Q: What does DFT (r2SCAN) give for Hg3B2O6 (R-3c)?
A: The formation energy per atom is -1.4 eV atom⁻¹.

Task: estimate the DFT (r2SCAN) result for Sr2KBr5 (I4/mcm).
Answer: formation energy per atom -2.3 eV atom⁻¹